First-principles data

DFT-r2SCAN run on TaWGe2Si2 (space group P4/mmm) finished: lattice constant a = 3.287 Å, lattice constant c = 8.164 Å
DFT-r2SCAN run on Nb-Ir-Pd compound Nb5Ir4Pd (space group P4/mmm, #123) finished: lattice constant a = 2.848 Å, lattice constant c = 19.62 Å, density = 13.98 g/cm³, mean distance to the nearest neighbour = 2.792 Å, shortest distance between two atoms = 2.770 Å
DFT-r2SCAN run on CdSnP2 chalcopyrite, Si-for-Sn substitution (SiSn), site fraction 1/8 finished: lattice constant a = 5.905 Å, lattice constant c = 11.44 Å, mean distance from the doped site to its 4 nearest neighbours = 2.278 Å, change in volume per atom = -2.248 %
r2SCAN+D3(BJ) run on TiS2I2 (space group C2/m, #12) finished: lattice constant a = 7.105 Å, lattice constant b = 11.81 Å, lattice constant c = 7.344 Å
DFT-r2SCAN run on hexagonal Mn3Ge (space group P63/mmc, #194) finished: lattice constant a = 5.443 Å, lattice constant c = 4.382 Å [measured: a = 5.347 Å (D0_19, composition Mn3.4Ge)]
DFT-r2SCAN run on barium zinc phosphide (Ba3Zn2P4) (space group C2/m, #12) finished: lattice constant a = 16.58 Å, lattice constant b = 4.374 Å, lattice constant c = 7.039 Å
DFT-r2SCAN run on Ta6Mo (space group R-3m) finished: lattice constant a = 4.650 Å, lattice constant c = 19.81 Å
r2SCAN+D3(BJ) run on GaSe (space group P-6m2), Ir substituting for Se (site 2 of 2), 6.25% Ir finished: lattice constant a = 3.769 Å, lattice constant c = 15.28 Å, mean distance from the doped site to its 3 nearest neighbours = 2.372 Å, change in volume per atom = -4.128 %
DFT-r2SCAN run on Ba2YTaO6 (space group I4/m), Ca substituting for Y, 1 in 4 finished: lattice constant a = 5.975 Å, lattice constant c = 8.497 Å, mean distance from the doped site to its 6 nearest neighbours = 2.287 Å, change in volume per atom = 0.529 %
DFT-PBEsol run on ordered Ge0.125Si0.875 (space group R-3m, #166), biaxial ε∥ = +0.8% in (0001) ∥ {111}_cubic finished: lattice constant a = 4.953 Å, lattice constant c = 24.78 Å
DFT-r2SCAN run on strontium platinum silicide (SrPt3Si2) (space group P6/mmm, #191) finished: lattice constant a = 5.714 Å, lattice constant c = 3.738 Å
DFT-r2SCAN run on Ba-Rh-Zn compound BaRhZn2 (space group R3m, #160) finished: lattice constant a = 4.389 Å, lattice constant c = 16.99 Å
r2SCAN+D3(BJ) run on bismuth bromide (BiBr3) (space group R-3, #148) finished: lattice constant a = 7.160 Å, lattice constant c = 19.24 Å, density = 5.233 g/cm³, mean distance to the nearest neighbour = 2.867 Å, mean distance from Br to its 2 nearest neighbours = 2.877 Å [measured: BiBr3 (P21/c): density = 5720 kg/m³ (298 K)]
DFT-r2SCAN run on Ta-Mn compound Ta3Mn (space group Pm-3n, #223), W-for-Ta substitution (WTa), site fraction 1/24 finished: lattice constant a = 5.059 Å, mean distance from the doped site to its 14 nearest neighbours = 2.925 Å, change in volume per atom = -0.465 %
DFT-HSE06 run on MgZn3Se3Te (space group R3m, #160) finished: lattice constant a = 4.157 Å, lattice constant c = 40.83 Å, density = 4.770 g/cm³, mean distance to the nearest neighbour = 2.498 Å, shortest distance between two atoms = 2.462 Å
DFT-r2SCAN run on Ti-Pd-Au compound Ti6PdAu (space group Pm-3, #200), Pt-for-Pd substitution (PtPd), site fraction 1/4 finished: lattice constant a = 5.061 Å, mean distance from the doped site to its 12 nearest neighbours = 2.811 Å, change in volume per atom = -0.139 %
DFT-r2SCAN run on Pb3Sn2Se2Te3 (space group R3m, #160) finished: lattice constant a = 4.474 Å, lattice constant c = 54.76 Å
DFT-r2SCAN run on Hf2MoPt (space group Fm-3m), Ag substituting for Pt, 1 in 8 finished: lattice constant a = 6.580 Å, mean distance from the doped site to its 8 nearest neighbours = 2.872 Å, change in volume per atom = 0.542 %
r2SCAN+D3(BJ) run on tantalum molybdenum sulfide (TaMoS4) (space group Amm2, #38) finished: lattice constant a = 12.26 Å, lattice constant b = 3.248 Å, lattice constant c = 5.625 Å, density = 6.006 g/cm³, mean distance to the nearest neighbour = 2.433 Å, mean distance from Ta to its 6 nearest neighbours = 2.449 Å
DFT-r2SCAN run on ordered Cd0.625Hg0.375Te (space group P-4, #81) finished: lattice constant a = 6.562 Å, lattice constant c = 13.13 Å
DFT-r2SCAN run on MgP2 (space group P43212) finished: lattice constant a = 5.310 Å, lattice constant c = 19.64 Å
DFT-r2SCAN run on chalcopyrite CuInTe2 (remark: doubtful: the k-mesh, or the interpolation on it, may be too coarse) finished: lattice constant a = 6.265 Å, lattice constant c = 12.38 Å [measured: a = 6.205, c = 12.363 Å (chalcopyrite)]
DFT-r2SCAN run on V-Ni-Zn compound VNi2Zn (space group P4/mmm, #123), Hg-for-Zn substitution (Hg_{Zn}), site fraction 1/8 finished: lattice constant a = 2.578 Å, lattice constant c = 7.119 Å, mean distance from the doped site to its 12 nearest neighbours = 2.618 Å, change in volume per atom = 2.162 %
DFT-HSE06 run on chalcopyrite MgSiAs2 (space group I-42d, #122), Sn-for-As substitution (SnAs), 3.12% Sn doping finished: lattice constant a = 5.938 Å, lattice constant c = 10.73 Å, mean distance from the doped site to its 4 nearest neighbours = 2.684 Å, change in volume per atom = 0.952 %